First-principles data

## Os (osmium) in #194, interstitial O atom, at 1 bar O2, assuming no compound formation
r2SCAN+rVV10 on rescaled r2SCAN geometries results
remark: the same calculation in r2SCAN missed its lab check on heats of solution
common logarithm of the equilibrium O-to-host atom ratio in solid solution at 100 °C: -39.1
common logarithm of the equilibrium O-to-host atom ratio in solid solution at 400 °C: -23.8
common logarithm of the equilibrium O-to-host atom ratio in solid solution at 800 °C: -16.7